Calculated properties

A random distribution of molybdenum vacancies in MoSi2 (I4/mmm) (defect-to-lattice-site ratio 5.8:100, corresponding to 17% of the molybdenum positions) was studied in DFT (PBEsol), where its typical Mo–Mo NN distance equals 3.14 Å, its typical nearest-neighbor distance from Mo to Si equals 2.56 Å and its typical Si–Si NN distance equals 2.55 Å.